crystal & space group & method & DOS near E_F (about ±0.2 eV) [states/eV per atom] \\
\hline
Rh2Zn3Pt3 & C222 & r2SCAN meta-GGA & 0.782 \\